Relaxed structures from a DFT study of these cases, among others:
- a parallel bilayer of H-WTe2 on ZrS2 in AbC AbA stacking; sites lettered from the bottom, anions in capitals, strained to a common lattice
- a parallel bilayer of H-WTe2 on ZrS2 in AbC BcB stacking; sites lettered from the bottom, anions in capitals, strained to a common lattice
- a parallel bilayer of H-WTe2 on ZrS2 midway between AbC AbA and AbC BcB stacking; sites lettered from the bottom, anions in capitals, strained to a common lattice
- a parallel bilayer of H-WTe2 on ZrS2 in AbC CaC stacking; sites lettered from the bottom, anions in capitals, strained to a common lattice
- a parallel bilayer of H-WTe2 on ZrS2 sliding from AbC AbA to AbC BcB stacking; sites lettered from the bottom, anions in capitals, strained to a common lattice
- a parallel bilayer of H-WTe2 on ZrS2 with its upper layer shifted 1/6 of the cell's long diagonal from AbC CaC stacking; sites lettered from the bottom, anions in capitals, strained to a common lattice
- a parallel bilayer of H-WTe2 on ZrS2 with its upper layer shifted 5/12 of the cell's long diagonal from AbC CaC stacking; sites lettered from the bottom, anions in capitals, strained to a common lattice
- a parallel bilayer of H-WTe2 on ZrS2 with its upper layer shifted 7/12 of the cell's long diagonal from AbC CaC stacking; sites lettered from the bottom, anions in capitals, strained to a common lattice

They can include metastable forms, forms that only their symmetry keeps from distorting, and reference structures, such as a clean host or a free molecule. Many lattices were held, and may come from another functional.

A free-standing sheet (2 Te and 1 W atoms), relaxed in r2SCAN+rVV10:
3
Lattice="3.1209 -1.8018 0 3.1209 1.8018 0 0 0 18" pbc="T T F"
Te 0 0 7.224
W 2.081 0 9
Te 0 0 10.776

A free-standing sheet (2 S, 2 Te, 1 W and 1 Zr atoms), relaxed in r2SCAN+rVV10:
6
Lattice="3.1209 -1.8018 0 3.1209 1.8018 0 0 0 24" pbc="T T F"
S 0 0 6.822
Zr 2.081 0 8.297
S 4.161 0 9.776
Te 4.161 0 13.624
W 0 0 15.402
Te 4.161 0 17.178

A free-standing sheet (2 S, 2 Te, 1 W and 1 Zr atoms), relaxed in r2SCAN+rVV10 with the layers' lateral shift held:
6
Lattice="3.1209 -1.8018 0 3.1209 1.8018 0 0 0 24" pbc="T T F"
S 0.001 0 6.951
Zr 2.084 0 8.426
S 4.156 0 9.906
Te 5.205 0 13.495
W 1.04 0 15.272
Te 5.198 0 17.049

A free-standing sheet (2 S, 2 Te, 1 W and 1 Zr atoms), relaxed in r2SCAN+rVV10:
6
Lattice="3.1209 -1.8018 0 3.1209 1.8018 0 0 0 24" pbc="T T F"
S 0 0 7.127
Zr 2.081 0 8.601
S 4.161 0 10.086
Te 0 0 13.318
W 2.081 0 15.095
Te 0 0 16.872

A free-standing sheet (2 S, 2 Te, 1 W and 1 Zr atoms), relaxed in r2SCAN+rVV10 with the layers' lateral shift held:
6
Lattice="3.1209 -1.8018 0 3.1209 1.8018 0 0 0 24" pbc="T T F"
S 6.24 0 7.092
Zr 2.081 0 8.566
S 4.162 0 10.05
Te 0.518 0 13.353
W 2.601 0 15.131
Te 0.522 0 16.907

A free-standing sheet (2 S, 2 Te, 1 W and 1 Zr atoms), relaxed in r2SCAN+rVV10 with the layers' lateral shift held:
6
Lattice="3.1209 -1.8018 0 3.1209 1.8018 0 0 0 24" pbc="T T F"
S -0.001 0 7.056
Zr 2.082 0 8.53
S 4.16 0 10.013
Te 1.04 0 13.389
W 3.121 0 15.167
Te 1.04 0 16.944

A free-standing sheet (2 S, 2 Te, 1 W and 1 Zr atoms), relaxed in r2SCAN+rVV10 with the layers' lateral shift held:
6
Lattice="3.1209 -1.8018 0 3.1209 1.8018 0 0 0 24" pbc="T T F"
S 0 0 7.064
Zr 2.083 0 8.538
S 4.158 0 10.021
Te 1.562 0 13.381
W 3.641 0 15.16
Te 1.559 0 16.936

A free-standing sheet (2 S, 2 Te, 1 W and 1 Zr atoms), relaxed in r2SCAN+rVV10:
6
Lattice="3.1209 -1.8018 0 3.1209 1.8018 0 0 0 24" pbc="T T F"
S 0 0 7.084
Zr 2.081 0 8.557
S 4.161 0 10.041
Te 2.081 0 13.361
W 4.161 0 15.14
Te 2.081 0 16.916

A free-standing sheet (2 S, 2 Te, 1 W and 1 Zr atoms), relaxed in r2SCAN+rVV10 with the layers' lateral shift held:
6
Lattice="3.1209 -1.8018 0 3.1209 1.8018 0 0 0 24" pbc="T T F"
S 0 0 6.944
Zr 2.076 0 8.419
S 4.166 0 9.9
Te 3.117 0 13.501
W 5.202 0 15.279
Te 3.124 0 17.055

A free-standing sheet (2 Te and 1 W atoms), relaxed in rev-vdW-DF2:
3
Lattice="3.1084 -1.7946 0 3.1084 1.7946 0 0 0 18" pbc="T T F"
Te 0 0 7.203
W 2.072 0 9
Te 0 0 10.797

A free-standing sheet (2 S, 2 Te, 1 W and 1 Zr atoms), relaxed in rev-vdW-DF2:
6
Lattice="3.1084 -1.7946 0 3.1084 1.7946 0 0 0 24" pbc="T T F"
S 0 0 6.84
Zr 2.072 0 8.328
S 4.145 0 9.823
Te 4.145 0 13.562
W 0 0 15.362
Te 4.145 0 17.16

A free-standing sheet (2 S, 2 Te, 1 W and 1 Zr atoms), relaxed in rev-vdW-DF2 with the layers' lateral shift held:
6
Lattice="3.1084 -1.7946 0 3.1084 1.7946 0 0 0 24" pbc="T T F"
S 0.001 0 6.969
Zr 2.077 0 8.457
S 4.139 0 9.954
Te 5.185 0 13.432
W 1.036 0 15.233
Te 5.177 0 17.031

A free-standing sheet (2 S, 2 Te, 1 W and 1 Zr atoms), relaxed in rev-vdW-DF2:
6
Lattice="3.1084 -1.7946 0 3.1084 1.7946 0 0 0 24" pbc="T T F"
S 0 0 7.157
Zr 2.072 0 8.645
S 4.145 0 10.147
Te 0 0 13.243
W 2.072 0 15.042
Te 0 0 16.841

A free-standing sheet (2 S, 2 Te, 1 W and 1 Zr atoms), relaxed in rev-vdW-DF2 with the layers' lateral shift held:
6
Lattice="3.1084 -1.7946 0 3.1084 1.7946 0 0 0 24" pbc="T T F"
S 6.215 0 7.117
Zr 2.072 0 8.605
S 4.147 0 10.106
Te 0.516 0 13.282
W 2.591 0 15.083
Te 0.52 0 16.881

A free-standing sheet (2 S, 2 Te, 1 W and 1 Zr atoms), relaxed in rev-vdW-DF2 with the layers' lateral shift held:
6
Lattice="3.1084 -1.7946 0 3.1084 1.7946 0 0 0 24" pbc="T T F"
S 6.216 0 7.076
Zr 2.075 0 8.564
S 4.143 0 10.064
Te 1.036 0 13.324
W 3.108 0 15.125
Te 1.036 0 16.923

A free-standing sheet (2 S, 2 Te, 1 W and 1 Zr atoms), relaxed in rev-vdW-DF2 with the layers' lateral shift held:
6
Lattice="3.1084 -1.7946 0 3.1084 1.7946 0 0 0 24" pbc="T T F"
S 6.216 0 7.081
Zr 2.076 0 8.568
S 4.142 0 10.069
Te 1.556 0 13.318
W 3.626 0 15.12
Te 1.553 0 16.918

A free-standing sheet (2 S, 2 Te, 1 W and 1 Zr atoms), relaxed in rev-vdW-DF2:
6
Lattice="3.1084 -1.7946 0 3.1084 1.7946 0 0 0 24" pbc="T T F"
S 0 0 7.099
Zr 2.072 0 8.586
S 4.145 0 10.087
Te 2.072 0 13.3
W 4.145 0 15.103
Te 2.072 0 16.901

A free-standing sheet (2 S, 2 Te, 1 W and 1 Zr atoms), relaxed in rev-vdW-DF2 with the layers' lateral shift held:
6
Lattice="3.1084 -1.7946 0 3.1084 1.7946 0 0 0 24" pbc="T T F"
S 0 0 6.958
Zr 2.065 0 8.446
S 4.151 0 9.943
Te 3.104 0 13.442
W 5.181 0 15.244
Te 3.112 0 17.042

A free-standing sheet (2 Te and 1 W atoms), relaxed in optB86b-vdW:
3
Lattice="3.1048 -1.7926 0 3.1048 1.7926 0 0 0 18" pbc="T T F"
Te 0 0 7.202
W 2.07 0 9
Te 0 0 10.798

A free-standing sheet (2 S, 2 Te, 1 W and 1 Zr atoms), relaxed in optB86b-vdW:
6
Lattice="3.1048 -1.7926 0 3.1048 1.7926 0 0 0 24" pbc="T T F"
S 0 0 6.834
Zr 2.07 0 8.324
S 4.14 0 9.822
Te 4.14 0 13.565
W 0 0 15.367
Te 4.14 0 17.166

A free-standing sheet (2 S, 2 Te, 1 W and 1 Zr atoms), relaxed in optB86b-vdW with the layers' lateral shift held:
6
Lattice="3.1048 -1.7926 0 3.1048 1.7926 0 0 0 24" pbc="T T F"
S 0.001 0 6.963
Zr 2.074 0 8.453
S 4.134 0 9.952
Te 5.179 0 13.436
W 1.035 0 15.238
Te 5.171 0 17.037

A free-standing sheet (2 S, 2 Te, 1 W and 1 Zr atoms), relaxed in optB86b-vdW:
6
Lattice="3.1048 -1.7926 0 3.1048 1.7926 0 0 0 24" pbc="T T F"
S 0 0 7.15
Zr 2.07 0 8.64
S 4.14 0 10.145
Te 0 0 13.248
W 2.07 0 15.048
Te 0 0 16.848

A free-standing sheet (2 S, 2 Te, 1 W and 1 Zr atoms), relaxed in optB86b-vdW with the layers' lateral shift held:
6
Lattice="3.1048 -1.7926 0 3.1048 1.7926 0 0 0 24" pbc="T T F"
S 6.208 0 7.112
Zr 2.07 0 8.601
S 4.142 0 10.104
Te 0.515 0 13.286
W 2.588 0 15.088
Te 0.519 0 16.887

A free-standing sheet (2 S, 2 Te, 1 W and 1 Zr atoms), relaxed in optB86b-vdW with the layers' lateral shift held:
6
Lattice="3.1048 -1.7926 0 3.1048 1.7926 0 0 0 24" pbc="T T F"
S 6.208 0 7.07
Zr 2.072 0 8.559
S 4.139 0 10.061
Te 1.035 0 13.328
W 3.105 0 15.13
Te 1.035 0 16.929

A free-standing sheet (2 S, 2 Te, 1 W and 1 Zr atoms), relaxed in optB86b-vdW with the layers' lateral shift held:
6
Lattice="3.1048 -1.7926 0 3.1048 1.7926 0 0 0 24" pbc="T T F"
S -0.001 0 7.075
Zr 2.073 0 8.564
S 4.137 0 10.067
Te 1.554 0 13.322
W 3.622 0 15.125
Te 1.551 0 16.924

A free-standing sheet (2 S, 2 Te, 1 W and 1 Zr atoms), relaxed in optB86b-vdW:
6
Lattice="3.1048 -1.7926 0 3.1048 1.7926 0 0 0 24" pbc="T T F"
S 0 0 7.093
Zr 2.07 0 8.582
S 4.14 0 10.085
Te 2.07 0 13.304
W 4.14 0 15.107
Te 2.07 0 16.906

A free-standing sheet (2 S, 2 Te, 1 W and 1 Zr atoms), relaxed in optB86b-vdW with the layers' lateral shift held:
6
Lattice="3.1048 -1.7926 0 3.1048 1.7926 0 0 0 24" pbc="T T F"
S 0 0 6.953
Zr 2.063 0 8.443
S 4.146 0 9.942
Te 3.101 0 13.446
W 5.175 0 15.248
Te 3.109 0 17.047

A free-standing sheet (2 S and 1 Zr atoms), relaxed in LDA:
3
Lattice="3.0604 -1.7669 0 3.0604 1.7669 0 0 0 17" pbc="T T F"
S 0 0 7.02
Zr 2.04 0 8.5
S 4.081 0 9.98

A free-standing sheet (2 Te and 1 W atoms), relaxed in LDA:
3
Lattice="3.0604 -1.7669 0 3.0604 1.7669 0 0 0 18" pbc="T T F"
Te 0 0 7.218
W 2.04 0 9
Te 0 0 10.782

A free-standing sheet (2 S, 2 Te, 1 W and 1 Zr atoms), relaxed in LDA:
6
Lattice="3.0604 -1.7669 0 3.0604 1.7669 0 0 0 24" pbc="T T F"
S 0 0 6.901
Zr 2.04 0 8.381
S 4.081 0 9.868
Te 4.081 0 13.529
W 0 0 15.315
Te 4.081 0 17.098

A free-standing sheet (2 S, 2 Te, 1 W and 1 Zr atoms), relaxed in LDA with the layers' lateral shift held:
6
Lattice="3.0604 -1.7669 0 3.0604 1.7669 0 0 0 24" pbc="T T F"
S 0.001 0 7.047
Zr 2.045 0 8.527
S 4.075 0 10.015
Te 5.104 0 13.383
W 1.02 0 15.169
Te 5.097 0 16.952

A free-standing sheet (2 S, 2 Te, 1 W and 1 Zr atoms), relaxed in LDA:
6
Lattice="3.0604 -1.7669 0 3.0604 1.7669 0 0 0 24" pbc="T T F"
S 0 0 7.262
Zr 2.04 0 8.741
S 4.081 0 10.239
Te 0 0 13.165
W 2.04 0 14.95
Te 0 0 16.734

A free-standing sheet (2 S, 2 Te, 1 W and 1 Zr atoms), relaxed in LDA with the layers' lateral shift held:
6
Lattice="3.0604 -1.7669 0 3.0604 1.7669 0 0 0 24" pbc="T T F"
S 6.118 0 7.216
Zr 2.041 0 8.696
S 4.083 0 10.191
Te 0.508 0 13.211
W 2.551 0 14.997
Te 0.512 0 16.781

A free-standing sheet (2 S, 2 Te, 1 W and 1 Zr atoms), relaxed in LDA with the layers' lateral shift held:
6
Lattice="3.0604 -1.7669 0 3.0604 1.7669 0 0 0 24" pbc="T T F"
S 6.119 0 7.165
Zr 2.044 0 8.644
S 4.079 0 10.138
Te 1.02 0 13.262
W 3.06 0 15.05
Te 1.02 0 16.833

A free-standing sheet (2 S, 2 Te, 1 W and 1 Zr atoms), relaxed in LDA with the layers' lateral shift held:
6
Lattice="3.0604 -1.7669 0 3.0604 1.7669 0 0 0 24" pbc="T T F"
S 6.119 0 7.166
Zr 2.045 0 8.644
S 4.077 0 10.139
Te 1.532 0 13.261
W 3.57 0 15.05
Te 1.529 0 16.833

A free-standing sheet (2 S, 2 Te, 1 W and 1 Zr atoms), relaxed in LDA:
6
Lattice="3.0604 -1.7669 0 3.0604 1.7669 0 0 0 24" pbc="T T F"
S 0 0 7.184
Zr 2.04 0 8.662
S 4.081 0 10.157
Te 2.04 0 13.243
W 4.081 0 15.032
Te 2.04 0 16.815

A free-standing sheet (2 S, 2 Te, 1 W and 1 Zr atoms), relaxed in LDA with the layers' lateral shift held:
6
Lattice="3.0604 -1.7669 0 3.0604 1.7669 0 0 0 24" pbc="T T F"
S 0.001 0 7.032
Zr 2.033 0 8.511
S 4.086 0 10
Te 3.057 0 13.397
W 5.101 0 15.184
Te 3.064 0 16.967

A free-standing sheet (2 S, 2 Te, 1 W and 1 Zr atoms), relaxed in r2SCAN+rVV10 with the layers' lateral shift held:
6
Lattice="3.1209 -1.8018 0 3.1209 1.8018 0 0 0 24" pbc="T T F"
S 3.12 1.8 7.01
Zr 2.082 -0.003 8.485
S 4.161 0.005 9.967
Te 1.04 0.446 13.435
W 3.121 0.451 15.213
Te 1.04 0.454 16.99
